We ran HSEsol on CrAs2 in C2/m (+4.5% uniaxial strain along [001]) and found that its average volume per atom is 14.7 A^3/atom. We ran PET-MAD-S 1.6+D3(BJ) (machine-learned potential) on InAl3Se4 in P63mc and found that its average volume per atom is 25.8 A^3/atom.